DFT results

r2SCAN predicts that Ta2NiRuSn2 (I-42d) has a mn* parallel to the (001) plane of 0.62 m_e and a me*[001] of 1.3 m_e. r²SCAN+rVV10 predicts that Pb2IBrF2 (P4mm) has a mn* parallel to the (001) plane of 0.38 m_e and a me*[001] of 0.42 m_e. r²SCAN+rVV10 predicts that TiCs2Se3 (C2/m) has an electron m* (∥ b) of 1.7 m_e. r²SCAN+U+rVV10 gives Mn3PdO8 (R-3m) a mn* parallel to the (001) plane of 0.90 m_e and a me*[001] of 1.9 m_e.